r2SCAN predicts that a sheet of InGaCl6 (remark: doubtful: the cell and its end members may not have kept one structure) has an energy of mixing from InCl3 and GaCl3 as such sheets of 5.195 meV/atom.